Computed values

r2SCAN ΔSCF run on a-InGaZnO4 at a low density of 5.24 g/cm³, In atom (with a share of the trapped electrons; neighbours O at 2.13, 2.19, 2.21 and 2.29 Å; nearest metal In at 2.81 Å; 1.84 Å from the defect) at an O vacancy (charge 0; the missing O was bonded to 2 In and 1 Ga; nearest metals In at 1.7 Å, In at 1.8 Å, Ga at 2.2 Å, Ga at 2.9 Å and In at 3.4 Å) (remark: not checked against measurements; a learned potential made the glass) finished: In 3d XPS binding energy shift vs. the mean over In atoms in the defect-free film = -0.54 eV
rev-vdW-DF2//r2SCAN+rVV10 run on otherwise H-passivated Si(110) surface, reaction Si3H8(g) → SiH(SiH3)2* + H* (dissociative adsorption) at two bonded surface atoms (bare Si and bare Si), 1.25 nm² slab cell (remark: r2SCAN+rVV10 missed its lab check on barriers) finished: forward reaction barrier from the adsorbed state = 0.39 eV, ΔE‡ measured from the infinitely separated reactants = -0.22 eV, Ea,rev = 2.15 eV, maximum uphill energy along the reaction pathway, from any state to any later one = 0.39 eV
transition-state theory on r2SCAN+rVV10 run on Cu (111), bare, reaction [C6H4S]H* + RuO4 → [C6H4S]ORuO2(OH)* at a full inhibitor layer of benzenethiol (bound by PhSH → C6H5S* + ½ H2; 5.4 per nm²), 1.48 nm² periodic slab, gas held at 10 Pa (remark: not checked against measurements; the adsorbed precursor is ionized, so this holds only at about one per cell; with estimated vibrations) finished: activation energy for reaction out of the adsorbed state from the Arrhenius equation at 250 °C = 0.96 eV, log10 of the prefactor of the reaction from the adsorbed state in s⁻¹ at 250 °C = 11.6, log10 of the surface reaction rate constant relative to the adsorbed state, k in s⁻¹, T = 250 °C = 2.3
DFT-PBEsol run on Cu_2 cluster on the clean W-terminated WC(0001) surface, lowest-energy geometry found, no chemical reaction with the support (remark: the same calculation in r2SCAN+rVV10 missed its lab check) finished: island binding energy per atom with respect to well-separated adatoms (> 0 if bound) = 0.04 eV, ΔE for detaching one adatom to infinite separation on the surface = 0.09 eV, energy per metal atom referenced to the bulk phase of the metal = 0.28 eV, average binding energy per atom of the supported cluster, free-atom reference (positive = bound) = 3.79 eV
rev-vdW-DF2 run on elementary step CHC* + * → C2* + H* on Ru(10-15) finished: C-H separation at the saddle point for the dissociating bond = 1.53 Å, modulus of the imaginary harmonic frequency of the transition structure on a rigid slab = 842 cm⁻¹, net QTAIM charge on the adsorbate in the transition state = -0.88 e, ZPE correction to Ea,fwd = -0.13 eV
RPBE at r2SCAN's lattice run on monoclinic hafnium(IV) oxide (P2_1/c, monoclinic), N interstitial neighboring a Zr-on-Hf substitution, C1 geometry, q = +1 finished: average N–O bond length over 2 bonds to the defect N = 1.493 Å
PBEsol at r2SCAN's lattice run on beta-Si3N4 (P63/m), B on Si's site, charge -1, Cs symmetry, local vibrational mode: the 3rd highest of 3, mostly of atoms other than the defect's B, in a phonon gap (remark: its lab check passed, but had no case like this; may lie within the host's longitudinal optical band) finished: harmonic frequency = 790 cm⁻¹
PBE0-D3(BJ)/SMD//B3LYP-D4 run on Ge(SiH3)2(OH)-H + HF (Ge-H cleavage in water, SiGe cluster model), 1 M etchant, 3 more waters treated explicitly, associative channel (remark: this method missed its lab check; the change with temperature is unreliable; ωB97M-V's barriers for Ge and SiGe are far above those from measured etch rates) finished: log₁₀(k_TST/s⁻¹) per bond (80 °C, [etchant] = 1 M) = -6.0
DFT (r2SCAN) run on wurtzite Al0.75Sc0.25N in which Hf replaces 2.08% of the cations and C replaces 2.08% of the anions, stress-free, Al35Sc12HfCN47 SQS supercell, one configuration (remark: the same calculation in r2SCAN+rVV10 missed its lab check) finished: squared thickness-mode coupling factor k_t² = 16.9 %
LDA on r2SCAN geometries run on boron nitride (BN) (F-43m, cubic), slip by 1/2[1-10] on the (111) plane, shuffle set, 2% biaxial tensile strain in the slip plane (remark: not checked against measurements) finished: γ_usf with in-plane atomic positions held fixed and relaxation along the plane normal = 7348 mJ/m²
r2SCAN+rVV10 run on amorphous Al2SiO5 network, one triplet O2 molecule (remark: not checked against measurements; a learned potential made the glass; the search can miss sites where the gas takes an electron or reacts; in some cells counted from a lower form of the glass) finished: solution energy at the most stable site (relative to the free gas, negative if bound, median of 5 cells) = 0.00 eV, dissolution energy at the most favorable site including zero-point energy (referenced to the free gas, negative for binding, median across 5 cells) = 0.05 eV
hybrid DFT (HSE06) run on alpha-quartz SiO2 (P3221), Te on O's site, net spin 2 μB at charge +2 and 1 μB at charge +1, in a metastable form at charge +2 finished: (2+/+) charge transition level above the VBM = 1.75 eV, (2+/+) charge transition level below the CBM = 6.08 eV
harmonic transition-state theory on RPBE//rev-vdW-DF2 run on the reaction C2H5* → C2H4* + H* on Rh(111) finished: log₁₀ of the forward rate constant kf (s⁻¹) at 200 °C = 8.0, log₁₀ of the forward rate constant kf (s⁻¹) at 300 °C = 8.8, log₁₀ of the forward rate constant kf (s⁻¹) at 400 °C = 9.4, log10 of the reverse rate coefficient in s⁻¹ per surface site at 300 °C, for unit coverages of the reacting species = 6.5
rev-vdW-DF2 run on bare (111)-oriented gold surface, ordered monolayer of the phosphonic acid C18H39O3P (R-PO(OH)2 → RPO3H* + ½ H2, R = octadecyl), coverage 3.92 molecules nm⁻², 2 per surface cell (remark: not checked against measurements; without the herringbone reconstruction) finished: monolayer formation energy per molecule from the uncoated substrate and the vapor (negative values favorable) = -1.85 eV, grafting energy per unit area from the vapour onto the ungrafted surface (negative = favourable) = -7.3 eV/nm², work function Φ of the uncoated substrate = 5.49 eV
scalar-relativistic r2SCAN run on pair of neutral S and Cu atoms in vacuum, state: lowest found, energy reference: free atoms (remark: not checked against measurements) finished: interaction energy at a separation of 0.5 Å = 891.3 eV, interaction energy at a separation of 0.6 Å = 504.7 eV, interaction energy at a separation of 0.7 Å = 277.4 eV, interaction energy at a separation of 0.8 Å = 156.7 eV, interaction energy at a separation of 0.9 Å = 92.42 eV, interaction energy at a separation of 1 Å = 56.55 eV
transition-state theory on r2SCAN+rVV10 run on Mo (110), bare, bis(acetylacetonato)dioxomolybdenum adsorbed on a full inhibitor layer of (dimethylamino)trimethylsilane (bound by SiMe3(NMe2) → SiC5H14N* + ½ H2; 2.0 per nm²), 1.54 nm² periodic slab, gas held at 10 Pa (remark: not checked against measurements; the inhibitors move aside, over an unknown barrier; with estimated vibrations) finished: log10 of the equilibrium fractional coverage of the molecular (non-dissociated) precursor state at 250 °C, ignoring its reactions = 0.0